Relaxed structures from a DFT study of Sn on Si's site next to Zn on Si's site in Si (Fd-3m)

They can include metastable forms and reference structures, such as a clean host or a free molecule. Learned potentials proposed many of the starting structures, and made any amorphous part.

A periodic cell (Si214SnZn, charge -2), relaxed in HSE06:
216
Lattice="16.3327 0 0 0 0 16.3327 0 -16.3327 0" pbc="T T T"
Si 6.113 -15.662 0.67
Si 11.572 -15.652 0.68
Si 0.642 -15.633 0.699
Si 3.393 -12.942 0.67
Si 8.845 -12.933 0.681
Si 14.29 -12.933 0.683
Si 0.681 -10.21 0.68
Si 6.122 -10.21 0.681
Si 11.568 -10.209 0.682
Si 3.402 -7.482 0.68
Si 8.846 -7.487 0.682
Si 14.297 -7.501 0.695
Si 0.707 -4.768 0.685
Si 6.121 -4.764 0.683
Si 11.553 -4.758 0.695
Si 3.422 -2.08 0.699
Si 8.845 -2.041 0.68
Si 14.286 -2.015 0.685
Si 4.758 -14.296 2.036
Si 10.209 -14.293 2.039
Si 2.043 -11.572 2.039
Si 7.483 -11.571 2.041
Si 12.93 -11.57 2.04
Si 4.762 -8.846 2.039
Si 10.209 -8.846 2.042
Si 7.484 -6.124 2.04
Si 12.931 -6.123 2.041
Si 15.655 -3.4 2.024
Si 2.037 -0.685 2.017
Si 7.482 -0.679 2.039
Si 15.662 -14.265 2.067
Si 15.653 -8.859 2.054
Si 2.032 -6.136 2.052
Si 4.789 -3.392 2.067
Si 10.196 -3.402 2.054
Si 12.919 -0.69 2.052
Si 3.393 -15.662 3.391
Si 8.845 -15.652 3.399
Si 14.29 -15.65 3.399
Si 0.679 -12.912 3.42
Si 6.12 -12.934 3.398
Si 11.569 -12.931 3.401
Si 3.403 -10.21 3.399
Si 8.846 -10.209 3.401
Si 14.29 -10.213 3.408
Si 0.684 -7.497 3.414
Si 6.123 -7.486 3.401
Si 11.57 -7.484 3.402
Si 3.405 -4.764 3.399
Si 8.841 -4.765 3.408
Si 14.298 -4.757 3.395
Si 0.681 -2.041 3.392
Si 6.142 -2.043 3.42
Si 11.557 -2.038 3.414
Si 2.043 -14.293 4.76
Si 7.483 -14.292 4.761
Si 12.93 -14.292 4.762
Si 4.763 -11.571 4.761
Si 10.208 -11.57 4.763
Si 15.653 -11.561 4.771
Si 2.043 -8.854 4.768
Si 7.485 -8.847 4.763
Si 12.93 -8.846 4.764
Si 4.763 -6.124 4.762
Si 10.209 -6.125 4.764
Si 15.652 -6.124 4.761
Si 2.041 -3.401 4.758
Si 7.493 -3.402 4.771
Si 12.93 -3.403 4.761
Si 4.761 -0.679 4.76
Si 10.201 -0.678 4.768
Si 15.653 -0.681 4.758
Si 0.681 -15.653 6.122
Si 6.122 -15.652 6.123
Si 11.568 -15.651 6.123
Si 3.403 -12.933 6.123
Si 8.846 -12.931 6.124
Si 14.29 -12.924 6.119
Si 0.682 -10.211 6.121
Si 6.124 -10.209 6.124
Si 11.569 -10.207 6.125
Si 3.404 -7.487 6.123
Si 8.848 -7.486 6.125
Si 14.291 -7.485 6.124
Si 0.682 -4.763 6.123
Si 6.13 -4.765 6.119
Si 11.57 -4.763 6.124
Si 3.402 -2.041 6.122
Si 8.843 -2.04 6.121
Si 14.292 -2.04 6.123
Si 4.762 -14.293 7.486
Si 10.209 -14.29 7.486
Si 15.653 -14.278 7.473
Si 2.043 -11.565 7.479
Si 7.485 -11.57 7.486
Si 12.93 -11.569 7.487
Si 15.653 -8.861 7.471
Si 4.764 -8.846 7.486
Si 10.21 -8.845 7.487
Si 2.044 -6.126 7.484
Si 7.486 -6.125 7.487
Si 12.933 -6.121 7.488
Si 4.776 -3.402 7.473
Si 10.194 -3.402 7.471
Si 15.654 -3.4 7.486
Si 2.039 -0.683 7.489
Si 7.49 -0.678 7.479
Si 12.929 -0.678 7.484
Si 8.846 -15.651 8.846
Si 14.297 -15.637 8.831
Si 0.684 -12.919 8.835
Si 6.123 -12.931 8.847
Si 11.57 -12.93 8.848
Si 3.404 -10.209 8.846
Si 8.848 -10.207 8.847
Si 14.291 -10.208 8.847
Si 0.678 -7.51 8.822
Si 6.125 -7.484 8.848
Si 11.572 -7.483 8.849
Si 3.417 -4.758 8.831
Si 8.846 -4.763 8.847
Si 6.136 -2.038 8.835
Si 11.544 -2.044 8.822
Si 3.402 -15.652 8.85
Si 14.294 -4.761 8.851
Si 0.679 -2.043 8.856
Si 2.032 -14.28 10.196
Si 7.484 -14.292 10.208
Si 12.931 -14.291 10.209
Si 4.763 -11.57 10.208
Si 10.209 -11.569 10.207
Si 15.652 -11.571 10.208
Si 2.044 -8.849 10.207
Si 7.486 -8.846 10.207
Si 12.933 -8.844 10.211
Si 15.665 -6.156 10.176
Si 4.764 -6.123 10.209
Si 10.211 -6.121 10.211
Si 2.069 -3.405 10.195
Si 7.484 -3.403 10.208
Si 12.899 -3.39 10.176
Si 4.775 -0.69 10.196
Si 10.206 -0.678 10.207
Si 15.649 -0.653 10.195
Si 0.745 -4.847 11.485
Si 14.207 -1.977 11.485
Si 0.707 -15.648 11.564
Si 6.121 -15.65 11.568
Si 11.553 -15.637 11.575
Si 3.405 -12.933 11.568
Si 8.841 -12.924 11.567
Si 14.298 -12.937 11.575
Si 0.682 -10.209 11.569
Si 6.13 -10.213 11.567
Si 11.57 -10.208 11.569
Si 3.417 -7.501 11.575
Si 8.846 -7.485 11.569
Si 14.294 -7.482 11.572
Si 6.117 -4.757 11.575
Si 11.573 -4.76 11.572
Si 3.407 -2.015 11.564
Si 8.845 -2.04 11.569
Si 4.789 -14.265 12.94
Si 10.196 -14.278 12.93
Si 15.655 -14.309 12.932
Si 2.041 -11.574 12.931
Si 7.493 -11.562 12.93
Si 12.93 -11.571 12.93
Si 4.776 -8.859 12.93
Si 10.194 -8.861 12.93
Si 15.654 -8.846 12.932
Si 12.899 -6.156 12.942
Si 2.069 -6.137 12.927
Si 7.484 -6.124 12.93
Si 4.746 -3.4 12.932
Si 10.208 -3.4 12.932
Si 7.48 -0.681 12.931
Si 12.918 -0.653 12.927
Si 2.076 -0.646 12.912
Sn 15.721 -3.333 12.999
Si 8.845 -15.653 14.291
Si 3.422 -15.633 14.252
Si 14.286 -15.648 14.317
Si 0.681 -12.941 14.291
Si 6.142 -12.912 14.29
Si 11.557 -12.919 14.295
Si 3.402 -10.21 14.291
Si 8.843 -10.211 14.293
Si 14.292 -10.21 14.292
Si 0.679 -7.476 14.289
Si 6.136 -7.497 14.295
Si 11.544 -7.51 14.288
Si 3.407 -4.768 14.317
Si 8.845 -4.763 14.292
Si 6.114 -2.041 14.291
Si 11.578 -2.043 14.289
Si 14.207 -4.848 14.355
Zn 0.846 -1.876 14.457
Si 2.037 -14.315 15.647
Si 12.919 -14.28 15.642
Si 2.039 -8.843 15.65
Si 4.775 -6.136 15.642
Si 4.74 -0.685 15.647
Si 10.211 -0.683 15.65
Si 7.482 -14.293 15.653
Si 4.761 -11.572 15.653
Si 10.201 -11.564 15.654
Si 15.653 -11.574 15.651
Si 7.49 -8.854 15.654
Si 12.929 -8.849 15.654
Si 10.206 -6.126 15.654
Si 15.649 -6.137 15.68
Si 2.076 -3.421 15.686
Si 7.48 -3.401 15.651
Si 12.918 -3.405 15.68
Si 15.634 -0.646 15.686

A periodic cell (Si214SnZn), relaxed in HSE06:
216
Lattice="16.3327 0 0 0 0 16.3327 0 -16.3327 0" pbc="T T T"
Si 0.685 -15.652 0.683
Si 11.576 -15.656 0.67
Si 6.139 -15.647 0.686
Si 3.41 -12.922 0.684
Si 8.851 -12.93 0.676
Si 14.295 -12.937 0.67
Si 0.683 -10.208 0.68
Si 6.126 -10.205 0.683
Si 11.569 -10.212 0.676
Si 3.402 -7.481 0.692
Si 8.844 -7.487 0.683
Si 14.286 -7.5 0.686
Si 0.68 -4.766 0.687
Si 6.119 -4.763 0.692
Si 11.561 -4.77 0.684
Si 3.405 -2.041 0.687
Si 8.847 -2.045 0.68
Si 14.291 -2.046 0.683
Si 4.771 -14.287 2.04
Si 10.212 -14.293 2.031
Si 15.654 -14.29 2.039
Si 2.048 -11.555 2.036
Si 7.488 -11.568 2.039
Si 12.932 -11.573 2.031
Si 4.764 -8.842 2.046
Si 10.207 -8.849 2.039
Si 15.653 -8.849 2.039
Si 7.481 -6.125 2.046
Si 12.926 -6.132 2.04
Si 10.194 -3.408 2.037
Si 15.652 -3.404 2.046
Si 2.043 -0.68 2.046
Si 7.488 -0.681 2.039
Si 12.929 -0.682 2.039
Si 2.041 -6.118 2.055
Si 4.757 -3.402 2.055
Si 14.292 -15.653 3.399
Si 3.407 -15.645 3.398
Si 8.841 -15.647 3.389
Si 0.683 -12.91 3.382
Si 6.125 -12.923 3.402
Si 11.568 -12.929 3.392
Si 3.402 -10.196 3.408
Si 8.844 -10.205 3.401
Si 14.287 -10.202 3.389
Si 0.676 -7.485 3.403
Si 6.117 -7.478 3.41
Si 11.562 -7.486 3.402
Si 8.835 -4.763 3.408
Si 14.284 -4.768 3.398
Si 3.387 -4.748 3.426
Si 0.677 -2.038 3.406
Si 6.124 -2.037 3.403
Si 11.549 -2.044 3.382
Si 2.046 -14.26 4.732
Si 15.656 -11.547 4.741
Si 12.899 -3.407 4.732
Si 10.186 -0.684 4.741
Si 7.488 -14.287 4.756
Si 12.927 -14.288 4.752
Si 4.765 -11.559 4.763
Si 10.208 -11.569 4.756
Si 2.041 -8.833 4.771
Si 7.481 -8.842 4.763
Si 12.926 -8.848 4.757
Si 4.753 -6.114 4.774
Si 10.198 -6.126 4.763
Si 15.646 -6.125 4.763
Si 2.023 -3.383 4.796
Si 7.472 -3.402 4.771
Si 4.765 -0.674 4.763
Si 15.65 -0.678 4.765
Si 0.698 -15.616 6.08
Si 6.13 -15.645 6.12
Si 11.534 -15.646 6.089
Si 3.408 -12.924 6.12
Si 8.843 -12.922 6.118
Si 14.285 -12.895 6.089
Si 0.68 -10.202 6.122
Si 6.12 -10.196 6.126
Si 11.562 -10.204 6.118
Si 3.387 -7.463 6.14
Si 8.835 -7.481 6.126
Si 14.284 -7.49 6.12
Si 11.563 -4.769 6.12
Si 0.64 -4.746 6.143
Si 6.102 -4.748 6.14
Si 14.255 -2.058 6.08
Si 3.386 -2.001 6.142
Si 8.841 -2.041 6.122
Si 15.668 -14.238 7.418
Si 12.877 -0.697 7.418
Si 4.795 -14.26 7.482
Si 10.199 -14.289 7.476
Si 2.047 -11.562 7.48
Si 7.491 -11.555 7.48
Si 12.929 -11.56 7.476
Si 10.194 -8.852 7.48
Si 4.757 -8.833 7.487
Si 15.652 -8.843 7.484
Si 12.899 -6.156 7.482
Si 2.023 -6.092 7.505
Si 7.472 -6.118 7.487
Si 4.732 -3.383 7.505
Si 10.201 -3.408 7.48
Si 15.536 -3.404 7.485
Si 7.482 -0.68 7.484
Si 2.043 -0.566 7.485
Zn 0.925 -2.287 8.603
Si 14.22 -15.581 8.668
Si 8.844 -15.652 8.842
Si 3.447 -15.616 8.83
Si 0.685 -12.923 8.842
Si 6.146 -12.91 8.845
Si 11.566 -12.927 8.83
Si 3.405 -10.202 8.847
Si 8.847 -10.208 8.844
Si 14.291 -10.205 8.843
Si 11.549 -7.507 8.845
Si 8.841 -4.766 8.847
Si 14.255 -4.809 8.83
Si 11.562 -2.046 8.842
Si 0.677 -7.482 8.85
Si 6.124 -7.485 8.852
Si 3.385 -4.745 8.887
Si 6.122 -2.038 8.85
Si 7.489 -14.29 10.206
Si 12.931 -14.293 10.192
Si 2.109 -14.238 10.192
Si 10.21 -11.571 10.204
Si 15.66 -11.562 10.2
Si 4.787 -11.547 10.205
Si 2.043 -8.843 10.208
Si 7.488 -8.849 10.207
Si 12.929 -8.85 10.206
Si 4.764 -6.125 10.214
Si 10.186 -6.148 10.205
Si 15.65 -6.123 10.21
Si 12.877 -3.47 10.192
Si 7.482 -3.404 10.208
Si 4.762 -0.678 10.21
Si 10.201 -0.688 10.2
Sn 15.64 -0.67 10.22
Si 2.043 -3.404 10.324
Si 11.582 -15.672 11.55
Si 14.311 -12.943 11.55
Si 6.128 -15.653 11.568
Si 0.86 -15.581 11.64
Si 3.439 -12.895 11.575
Si 8.857 -12.937 11.565
Si 0.685 -10.205 11.569
Si 6.139 -10.202 11.574
Si 11.576 -10.218 11.565
Si 3.407 -7.49 11.576
Si 8.841 -7.5 11.574
Si 14.292 -7.489 11.568
Si 0.697 -4.809 11.605
Si 6.129 -4.768 11.576
Si 11.534 -4.8 11.576
Si 14.219 -2.221 11.641
Si 3.448 -2.058 11.605
Si 8.844 -2.046 11.569
Si 4.775 -14.288 12.933
Si 10.223 -14.301 12.92
Si 15.669 -14.293 12.929
Si 2.051 -11.56 12.932
Si 7.497 -11.573 12.928
Si 12.94 -11.584 12.92
Si 10.212 -8.858 12.928
Si 4.771 -8.848 12.934
Si 15.654 -8.85 12.931
Si 7.488 -6.132 12.934
Si 12.927 -6.136 12.933
Si 10.199 -3.412 12.932
Si 7.489 -0.682 12.931
Si 12.931 -0.697 12.929
Si 2.046 -6.156 12.961
Si 15.668 -3.47 12.983
Si 4.795 -3.407 12.961
Si 2.109 -0.697 12.983
Si 8.857 -15.656 14.284
Si 14.31 -15.672 14.278
Si 3.439 -15.646 14.326
Si 0.697 -12.927 14.294
Si 6.136 -12.929 14.292
Si 11.578 -12.939 14.282
Si 3.409 -10.204 14.299
Si 8.851 -10.212 14.291
Si 14.295 -10.218 14.284
Si 0.683 -7.507 14.311
Si 6.125 -7.486 14.298
Si 11.568 -7.497 14.292
Si 3.408 -4.769 14.298
Si 8.843 -4.77 14.299
Si 14.284 -4.8 14.326
Si 11.566 -2.058 14.295
Si 0.685 -2.046 14.298
Si 6.146 -2.043 14.311
Si 7.497 -14.293 15.648
Si 12.94 -14.301 15.637
Si 10.214 -11.575 15.646
Si 12.932 -8.858 15.648
Si 2.051 -14.289 15.661
Si 4.772 -11.569 15.652
Si 15.657 -11.571 15.65
Si 2.047 -8.852 15.666
Si 7.488 -8.849 15.653
Si 4.765 -6.126 15.662
Si 10.208 -6.133 15.652
Si 15.655 -6.148 15.674
Si 2.047 -3.408 15.659
Si 7.491 -3.408 15.666
Si 12.928 -3.412 15.662
Si 4.787 -0.684 15.674
Si 10.21 -0.685 15.65
Si 15.66 -0.688 15.659

A periodic cell (Si214SnZn, charge -1, net moment 1 μB), relaxed in HSE06:
216
Lattice="16.3327 0 0 0 0 16.3327 0 -16.3327 0" pbc="T T T"
Si 0.683 -15.652 0.682
Si 11.573 -15.654 0.675
Si 6.135 -15.648 0.686
Si 3.407 -12.925 0.683
Si 8.849 -12.929 0.678
Si 14.293 -12.934 0.675
Si 0.682 -10.206 0.682
Si 6.125 -10.206 0.682
Si 11.569 -10.21 0.678
Si 3.402 -7.481 0.688
Si 8.845 -7.485 0.682
Si 14.288 -7.496 0.686
Si 0.68 -4.764 0.685
Si 6.12 -4.763 0.688
Si 11.564 -4.767 0.683
Si 3.403 -2.041 0.685
Si 8.845 -2.043 0.682
Si 14.291 -2.044 0.682
Si 4.767 -14.289 2.041
Si 10.211 -14.291 2.035
Si 15.653 -14.29 2.041
Si 2.045 -11.558 2.037
Si 7.487 -11.568 2.04
Si 12.931 -11.571 2.035
Si 15.653 -8.851 2.037
Si 4.764 -8.843 2.045
Si 10.207 -8.847 2.04
Si 7.482 -6.124 2.045
Si 12.928 -6.128 2.041
Si 10.197 -3.406 2.037
Si 15.652 -3.403 2.046
Si 2.042 -0.68 2.046
Si 7.49 -0.681 2.037
Si 12.929 -0.681 2.041
Si 2.042 -6.119 2.05
Si 4.759 -3.403 2.05
Si 14.295 -15.655 3.404
Si 3.406 -15.648 3.401
Si 8.841 -15.648 3.392
Si 0.683 -12.913 3.386
Si 6.124 -12.926 3.403
Si 11.569 -12.93 3.397
Si 3.402 -10.2 3.407
Si 8.845 -10.205 3.402
Si 14.288 -10.202 3.392
Si 0.677 -7.493 3.394
Si 6.118 -7.479 3.409
Si 11.565 -7.485 3.403
Si 3.389 -4.75 3.421
Si 8.839 -4.763 3.407
Si 14.287 -4.767 3.401
Si 0.679 -2.04 3.409
Si 6.132 -2.038 3.395
Si 11.553 -2.044 3.386
Si 2.039 -14.269 4.741
Si 15.654 -11.551 4.745
Si 12.908 -3.4 4.741
Si 10.19 -0.682 4.745
Si 7.486 -14.289 4.76
Si 12.929 -14.29 4.757
Si 4.763 -11.564 4.764
Si 10.208 -11.569 4.759
Si 2.042 -8.837 4.768
Si 7.482 -8.843 4.763
Si 12.928 -8.847 4.76
Si 4.756 -6.116 4.771
Si 10.203 -6.124 4.764
Si 15.654 -6.137 4.751
Si 2.029 -3.39 4.793
Si 7.477 -3.403 4.769
Si 4.776 -0.683 4.751
Si 15.652 -0.68 4.772
Si 11.542 -15.651 6.098
Si 0.701 -15.629 6.098
Si 6.126 -15.648 6.121
Si 3.405 -12.928 6.122
Si 8.844 -12.925 6.12
Si 14.29 -12.903 6.098
Si 0.68 -10.203 6.124
Si 6.12 -10.2 6.125
Si 11.564 -10.205 6.12
Si 3.389 -7.467 6.138
Si 8.839 -7.481 6.125
Si 14.287 -7.486 6.121
Si 0.639 -4.762 6.126
Si 6.106 -4.75 6.138
Si 11.567 -4.766 6.122
Si 14.268 -2.062 6.098
Si 3.401 -2 6.126
Si 8.842 -2.041 6.124
Si 15.659 -14.256 7.436
Si 12.896 -0.687 7.436
Si 4.786 -14.269 7.488
Si 10.202 -14.289 7.48
Si 2.043 -11.567 7.484
Si 7.49 -11.558 7.482
Si 12.928 -11.563 7.48
Si 10.197 -8.851 7.482
Si 4.759 -8.837 7.485
Si 15.652 -8.842 7.485
Si 2.029 -6.095 7.498
Si 7.477 -6.119 7.485
Si 12.908 -6.147 7.488
Si 4.735 -3.39 7.498
Si 10.206 -3.404 7.484
Si 15.58 -3.421 7.466
Si 7.481 -0.68 7.485
Si 2.06 -0.608 7.467
Zn 0.886 -2.247 8.641
Si 14.213 -15.573 8.72
Si 8.845 -15.652 8.844
Si 3.429 -15.629 8.826
Si 0.682 -12.93 8.845
Si 6.141 -12.913 8.844
Si 11.555 -12.916 8.84
Si 3.403 -10.203 8.847
Si 8.845 -10.206 8.845
Si 14.291 -10.205 8.844
Si 0.679 -7.478 8.848
Si 6.133 -7.493 8.85
Si 11.553 -7.502 8.844
Si 8.842 -4.764 8.847
Si 14.268 -4.79 8.826
Si 6.118 -2.04 8.848
Si 11.569 -2.043 8.845
Si 3.402 -4.762 8.888
Si 2.091 -14.256 10.201
Si 7.486 -14.29 10.207
Si 12.917 -14.277 10.191
Si 4.782 -11.551 10.206
Si 10.202 -11.563 10.205
Si 15.657 -11.566 10.203
Si 7.49 -8.851 10.207
Si 2.042 -8.842 10.208
Si 12.929 -8.847 10.207
Si 4.776 -6.137 10.205
Si 10.19 -6.142 10.206
Si 15.652 -6.115 10.208
Si 12.896 -3.452 10.201
Si 7.481 -3.403 10.208
Si 4.755 -0.68 10.208
Si 10.205 -0.685 10.203
Sn 15.682 -0.71 10.177
Si 2.061 -3.422 10.279
Si 6.123 -15.655 11.565
Si 11.579 -15.663 11.557
Si 0.807 -15.573 11.647
Si 3.429 -12.903 11.57
Si 8.852 -12.934 11.567
Si 14.303 -12.939 11.557
Si 0.683 -10.205 11.569
Si 6.135 -10.202 11.572
Si 11.573 -10.213 11.567
Si 3.406 -7.486 11.573
Si 8.841 -7.496 11.572
Si 14.295 -7.484 11.565
Si 0.701 -4.79 11.592
Si 6.126 -4.767 11.573
Si 11.542 -4.789 11.57
Si 14.213 -2.167 11.647
Si 3.429 -2.062 11.592
Si 8.845 -2.044 11.569
Si 4.77 -14.29 12.931
Si 10.218 -14.298 12.922
Si 15.669 -14.277 12.943
Si 2.047 -11.563 12.932
Si 7.492 -11.571 12.929
Si 12.937 -11.579 12.922
Si 10.211 -8.852 12.929
Si 4.767 -8.847 12.932
Si 15.653 -8.847 12.931
Si 7.486 -6.128 12.932
Si 12.929 -6.13 12.931
Si 10.202 -3.408 12.932
Si 7.486 -0.681 12.931
Si 12.917 -0.697 12.943
Si 2.039 -6.147 12.952
Si 15.659 -3.452 12.964
Si 4.786 -3.4 12.952
Si 2.091 -0.687 12.964
Si 3.429 -15.651 14.317
Si 8.852 -15.654 14.287
Si 14.303 -15.663 14.281
Si 0.687 -12.916 14.304
Si 6.13 -12.93 14.291
Si 11.575 -12.935 14.285
Si 3.407 -10.205 14.296
Si 8.849 -10.21 14.291
Si 14.293 -10.213 14.287
Si 0.683 -7.502 14.307
Si 6.124 -7.485 14.294
Si 11.569 -7.491 14.291
Si 3.405 -4.766 14.293
Si 8.844 -4.767 14.296
Si 14.29 -4.789 14.317
Si 0.682 -2.043 14.29
Si 6.141 -2.044 14.307
Si 11.555 -2.047 14.304
Si 7.492 -14.291 15.649
Si 12.937 -14.298 15.642
Si 10.212 -11.573 15.648
Si 12.931 -8.852 15.649
Si 2.047 -14.289 15.658
Si 4.768 -11.569 15.652
Si 15.655 -11.563 15.658
Si 2.045 -8.851 15.663
Si 7.487 -8.847 15.652
Si 4.763 -6.124 15.657
Si 10.208 -6.129 15.652
Si 15.654 -6.142 15.669
Si 2.043 -3.404 15.654
Si 7.49 -3.406 15.663
Si 12.928 -3.408 15.658
Si 4.782 -0.682 15.669
Si 10.202 -0.683 15.658
Si 15.657 -0.685 15.655

A periodic cell (Si214SnZn, charge -2), relaxed in HSE06:
216
Lattice="16.3327 0 0 0 0 16.3327 0 -16.3327 0" pbc="T T T"
Si 0.682 -15.653 0.682
Si 6.131 -15.651 0.685
Si 11.57 -15.652 0.68
Si 3.404 -12.929 0.681
Si 8.848 -12.93 0.679
Si 14.292 -12.931 0.68
Si 0.683 -10.204 0.683
Si 6.124 -10.207 0.681
Si 11.569 -10.208 0.679
Si 3.403 -7.483 0.682
Si 8.846 -7.485 0.681
Si 14.29 -7.491 0.685
Si 0.681 -4.763 0.682
Si 6.122 -4.764 0.682
Si 11.568 -4.765 0.681
Si 3.402 -2.042 0.682
Si 8.844 -2.043 0.683
Si 14.292 -2.043 0.682
Si 4.763 -14.291 2.042
Si 10.209 -14.291 2.041
Si 15.652 -14.291 2.043
Si 2.044 -11.562 2.037
Si 7.485 -11.569 2.042
Si 12.93 -11.57 2.041
Si 15.653 -8.854 2.034
Si 4.763 -8.844 2.043
Si 10.208 -8.846 2.042
Si 2.043 -6.122 2.045
Si 7.484 -6.124 2.043
Si 12.931 -6.124 2.042
Si 4.762 -3.404 2.045
Si 10.201 -3.404 2.037
Si 15.654 -3.402 2.046
Si 2.041 -0.682 2.046
Si 7.494 -0.681 2.034
Si 12.931 -0.68 2.043
Si 3.405 -15.651 3.406
Si 8.842 -15.651 3.396
Si 14.298 -15.659 3.41
Si 0.685 -12.918 3.391
Si 6.124 -12.93 3.404
Si 11.571 -12.931 3.402
Si 3.403 -10.206 3.405
Si 8.846 -10.207 3.403
Si 14.29 -10.202 3.396
Si 0.68 -7.503 3.384
Si 6.121 -7.481 3.406
Si 11.569 -7.484 3.404
Si 3.393 -4.754 3.414
Si 8.845 -4.764 3.405
Si 14.291 -4.766 3.406
Si 0.681 -2.042 3.413
Si 6.143 -2.04 3.384
Si 11.558 -2.045 3.391
Si 15.663 -6.15 4.737
Si 4.79 -0.69 4.737
Si 2.032 -14.28 4.752
Si 7.485 -14.291 4.764
Si 12.931 -14.292 4.763
Si 4.762 -11.57 4.765
Si 10.209 -11.57 4.763
Si 15.653 -11.556 4.75
Si 2.043 -8.843 4.765
Si 7.484 -8.844 4.764
Si 12.931 -8.845 4.764
Si 4.759 -6.119 4.769
Si 10.209 -6.123 4.765
Si 2.037 -3.397 4.787
Si 7.483 -3.404 4.765
Si 12.919 -3.393 4.752
Si 10.196 -0.681 4.751
Si 15.655 -0.683 4.781
Si 6.122 -15.651 6.122
Si 11.554 -15.658 6.109
Si 0.707 -15.647 6.12
Si 3.403 -12.933 6.125
Si 8.846 -12.929 6.123
Si 14.297 -12.914 6.109
Si 0.681 -10.206 6.125
Si 6.122 -10.206 6.124
Si 11.568 -10.207 6.123
Si 3.393 -7.474 6.134
Si 8.845 -7.483 6.124
Si 14.291 -7.482 6.122
Si 0.642 -4.783 6.105
Si 6.113 -4.754 6.134
Si 11.573 -4.763 6.125
Si 14.287 -2.068 6.12
Si 3.422 -2.003 6.105
Si 8.845 -2.042 6.125
Si 4.775 -14.28 7.495
Si 10.206 -14.29 7.483
Si 15.65 -14.279 7.457
Si 2.04 -11.572 7.487
Si 7.49 -11.562 7.483
Si 12.929 -11.567 7.483
Si 10.201 -8.851 7.483
Si 4.762 -8.843 7.484
Si 15.654 -8.841 7.486
Si 2.037 -6.101 7.49
Si 7.483 -6.122 7.484
Si 12.919 -6.136 7.495
Si 4.74 -3.397 7.49
Si 10.212 -3.4 7.487
Si 15.634 -3.437 7.451
Si 2.076 -0.662 7.451
Si 7.481 -0.682 7.486
Si 12.918 -0.677 7.458
Zn 0.847 -2.207 8.68
Si 8.845 -15.653 8.845
Si 3.407 -15.647 8.82
Si 14.208 -15.568 8.782
Si 0.679 -12.939 8.848
Si 6.136 -12.918 8.843
Si 11.545 -12.905 8.849
Si 3.402 -10.206 8.846
Si 8.844 -10.204 8.845
Si 14.292 -10.206 8.845
Si 0.681 -7.475 8.846
Si 6.143 -7.503 8.847
Si 11.558 -7.497 8.843
Si 8.845 -4.763 8.846
Si 14.287 -4.768 8.82
Si 6.114 -2.042 8.846
Si 11.579 -2.04 8.848
Si 3.422 -4.783 8.885
Sn 15.722 -0.75 10.138
Si 2.07 -14.279 10.21
Si 7.484 -14.291 10.208
Si 12.899 -14.26 10.195
Si 4.777 -11.556 10.207
Si 10.194 -11.555 10.207
Si 15.655 -11.569 10.205
Si 7.494 -8.854 10.207
Si 2.041 -8.841 10.206
Si 12.931 -8.845 10.208
Si 4.79 -6.15 10.197
Si 10.196 -6.137 10.207
Si 15.655 -6.107 10.205
Si 2.076 -3.437 10.225
Si 7.481 -3.402 10.206
Si 12.918 -3.43 10.21
Si 4.746 -0.683 10.205
Si 10.209 -0.683 10.205
Si 6.118 -15.659 11.562
Si 11.573 -15.655 11.565
Si 3.418 -12.914 11.562
Si 8.847 -12.931 11.568
Si 14.294 -12.934 11.565
Si 0.682 -10.206 11.568
Si 6.131 -10.202 11.57
Si 11.57 -10.207 11.568
Si 3.405 -7.482 11.569
Si 8.842 -7.491 11.57
Si 14.298 -7.478 11.562
Si 0.707 -4.768 11.573
Si 6.122 -4.766 11.569
Si 11.554 -4.778 11.562
Si 3.407 -2.068 11.573
Si 8.845 -2.043 11.568
Si 0.745 -15.568 11.652
Si 14.208 -2.106 11.652
Si 4.764 -14.292 12.928
Si 10.211 -14.294 12.926
Si 2.044 -11.567 12.931
Si 7.486 -11.57 12.93
Si 12.934 -11.572 12.926
Si 4.763 -8.845 12.929
Si 10.209 -8.847 12.93
Si 15.652 -8.845 12.929
Si 2.032 -6.136 12.941
Si 7.485 -6.124 12.929
Si 12.931 -6.125 12.928
Si 4.775 -3.393 12.941
Si 10.206 -3.405 12.931
Si 15.65 -3.43 12.942
Si 2.07 -0.677 12.942
Si 7.484 -0.68 12.929
Si 15.665 -14.26 12.961
Si 12.899 -0.693 12.961
Si 3.418 -15.658 14.306
Si 8.847 -15.652 14.29
Si 14.294 -15.655 14.286
Si 0.678 -12.905 14.315
Si 6.125 -12.931 14.289
Si 11.572 -12.932 14.288
Si 3.404 -10.207 14.292
Si 8.848 -10.208 14.291
Si 14.292 -10.207 14.29
Si 0.685 -7.497 14.302
Si 6.124 -7.484 14.291
Si 11.571 -7.485 14.289
Si 3.403 -4.763 14.287
Si 8.846 -4.765 14.292
Si 14.297 -4.778 14.306
Si 0.679 -2.04 14.281
Si 6.136 -2.045 14.302
Si 11.545 -2.039 14.315
Si 12.934 -14.294 15.649
Si 2.04 -3.4 15.648
Si 2.044 -14.29 15.654
Si 7.486 -14.291 15.651
Si 4.765 -11.57 15.651
Si 10.21 -11.57 15.65
Si 15.653 -11.555 15.666
Si 2.044 -8.851 15.659
Si 7.485 -8.846 15.651
Si 12.93 -8.847 15.651
Si 4.762 -6.123 15.651
Si 10.209 -6.125 15.651
Si 15.653 -6.137 15.664
Si 7.49 -3.404 15.659
Si 12.929 -3.405 15.654
Si 4.777 -0.681 15.664
Si 10.194 -0.681 15.666
Si 15.655 -0.683 15.651
